Computed values

PBEsol predicts that LiPSe2 in Cm has an E_form of -0.51 eV atom⁻¹. GFN1-xTB (tight binding) gives WS3 in P4/nmm (at 1 GPa) (remark: doubtful: it relaxed to a cell whose proportions differ from the given one's by over 8%) a calculated bandgap of 0.00 eV.